First-principles data

| formula | space group | case | functional | remark | result |
|---|---|---|---|---|---|
| trigonal GaAl₂ | P3̄m1 | Zn substituting for Ga, 1 out of 9 | PBEsol | doubtful | substitution energy 0.15 eV |
| tetragonal W₃Mo₂ | I4/mmm | (110) surface, film 4.4 angstroms in thickness | PBEsol | - | calculated VBM–CBM gap 0.00 eV |
| rhombohedral Ag₂In | R3̄m | (112̄0) surface, film 6.3 angstroms in thickness | r2SCAN | - | work function φ 4.22 eV |
| rhombohedral InGaAl₂O₆ | R3 | Si substituting for Al (site 2 of 2), 1 out of 8 | PET-OMat-S (machine-learned potential) | - | substitution energy 2.03 eV |